[r²SCAN] hexagonal silicon carbide (space group P63mc, #186) (remark: signs depend on the cell's orientation): piezoelectric coefficient e15 = 0.02 C/m2, piezoelectric coefficient e31 = -0.01 C/m2, piezoelectric coefficient e33 = 0.06 C/m2
[r2SCAN+rVV10] rhombohedral yttrium indium titanium sulfide (Y3In3TiS8) (space group R-3m, #166), at 300 kelvin: 100 × F_cubic/F_harmonic at classical thermal displacements = 19, four-phonon percentage of the total scattering rate of heat-carrying phonons = 25, off-diagonal contribution to lattice thermal conductivity in percent = 38
[r2SCAN+rVV10] monoclinic AlAsS3 (space group C2/m, #12) (remark: without LO-TO splitting): ω_max(Γ) = 485 cm-1
[r²SCAN] 2H-AuAlO2 (space group P63/mmc, #194): c_V(298 K) = 0.287 J/(g K)
[r2SCAN+U] monoclinic barium vanadium oxide (BaV4O9) (space group P2/c, #13): mean on-site force constant Φ_ii of Ba = 58 N/m, mean on-site force constant Φ_ii of V = 440 N/m, mean on-site force constant Φ_ii of O = 229 N/m
[r²SCAN] NaAg(NO2)2 (space group Fdd2): mean phonon frequency ⟨ω⟩ for Na atoms = 172 cm-1, mean phonon frequency ⟨ω⟩ for Ag atoms = 74 cm-1, mean phonon frequency ⟨ω⟩ for N atoms = 677 cm-1, mean phonon frequency ⟨ω⟩ for O atoms = 417 cm-1
[r²SCAN] Y2WO6 (space group P42/mnm), at 600 K: a-axis lattice thermal conductivity of a single 100 nm grain = 3.3 W/mK, lattice thermal conductivity κ_L of an individual 100 nm crystallite along the b axis = 3.3 W/mK, phonon thermal conductivity in the c direction inside one 100 nm grain = 2.8 W/mK
[r²SCAN] monoclinic barium magnesium rhenium nitride (Ba2MgReN4) (space group P21/m, #11), at 300 kelvin: median phonon MFP for thermal transport = 52 nm, median v_g (heat carriers) = 2.4 km/s, median heat-carrier lifetime = 18 ps
[r2SCAN + SOC] tetragonal Bi2Cu2O2SeS (space group P4mm, #99), p-type conduction (remark: The undoped crystal's own electrons and holes change the coefficient by 10 μV/K or more up to 10¹⁸ per cm³ at 300 K, up to 10¹⁹ at 600 K and up to 10²⁰ at 900 K, and the second set's often at heavier doping and lower temperature too. Those values, of which some even have their sign reversed, hang on the gap, and on giving electrons and holes the same relaxation time. r2SCAN usually makes a gap too narrow. HSE06 gives these bands a gap of 0.82 eV): S (900 K, doping 1e+18 cm⁻³) = -139 μV K⁻¹, S (900 K, doping 1e+19 cm⁻³) = -100 μV K⁻¹, S (900 K, doping 1e+20 cm⁻³) = 239 μV K⁻¹, S (900 K, doping 1e+21 cm⁻³) = 204 μV K⁻¹
[HSE] rhombohedral gadolinium bismuth oxide (GdBiO3) (space group R-3, #148): clamped-ion dielectric permittivity ε(∞) = 4.71, refr. index = 2.17, Δn = 0.072, reflectance in the transparent region below the gap = 0.136, electronic contribution to the polarizability = 10.5 Å³ per formula unit
[r²SCAN] rhombohedral magnesium zinc titanium oxide (MgZnTi2O6) (space group R3, #146) (remark: signs depend on the cell's orientation): electro-optic tensor element r33 = -1.38 pm/V, electro-optic tensor element r11 = -1.36 pm/V, electro-optic tensor element r41 = -0.53 pm/V, electro-optic tensor element r13 = 0.24 pm/V, electro-optic tensor element r22 = 0.19 pm/V, electro-optic tensor element r51 = -0.07 pm/V
[r²SCAN] KHC4O4Cl2 (space group P1) (remark: signs depend on the cell's orientation): nonlinear optical coefficient d13 = 0.29 pm/V, nonlinear optical coefficient d31 = -0.22 pm/V, nonlinear optical coefficient d11 = 0.22 pm/V, nonlinear optical coefficient d22 = 0.21 pm/V, nonlinear optical coefficient d32 = -0.15 pm/V, nonlinear optical coefficient d33 = 0.11 pm/V